Computed values

Compound	System	Theory	Remark	Result
bare TiN(100)	reaction MoO2Cl2 → MoO2Cl* + Cl* at a full inhibitor layer of hexafluoroacetylacetone (enol) (bound by Hhfac → C5HO2F6* + ½ H2; 2.8 per nm²), 1.78 nm² cell, gas at 10 Pa	transition-state theory on r2SCAN+rVV10	not checked against measurements; an unconfirmed saddle; with estimated vibrations	log10 of the reverse rate constant in s⁻¹ at 400 °C 11.3
bare W(110)	reaction C6H13S* → C6H13* + S* at a full inhibitor layer of hexanethiol (bound by HexSH → C6H13S* + ½ H2; 6.1 per nm²), 1.48 nm² cell	transition-state theory on optB88-vdW//r2SCAN+rVV10	r2SCAN+rVV10 missed its lab check on layers' densities and losses; the products may lie far above their lowest places; the reference surface relaxed to a lower form	log10 of the reverse rate constant in s⁻¹ at 250 °C 7.9
pristine Mo(110)	reaction MoO2Cl2 → MoOCl2* + O* at a full inhibitor layer of acetylacetone (enol) (bound by Hacac → C5H7O2* + ½ H2; 3.3 per nm²), 1.54 nm² supercell, gas pressure 10 Pa	transition-state theory on r2SCAN+rVV10	not checked against measurements; from a constrained structure, not a true saddle; the inhibitors move aside, over an unknown barrier; the top may be a constrained point on the way into the layer; with estimated vibrations	log10 of the reverse rate constant in s⁻¹ at 400 °C 0.1
bare Ru(0001)	reaction CoCp(CO)2 → Co(C5H5)(CO)* + CO* (CoCp(CO)2 = dicarbonyl(cyclopentadienyl)cobalt) at a full inhibitor layer of acetylacetone (enol) (bound by Hacac → C5H7O2* + ½ H2; 2.5 per nm²), less one molecule per cell,, 1.57 nm² cell, gas at 10 Pa	transition-state theory on optB88-vdW//r2SCAN+rVV10	not checked against measurements; from a constrained structure, not a true saddle; its electronic state is in doubt; with estimated vibrations	log10 of the reverse rate constant in s⁻¹ at 250 °C 9.8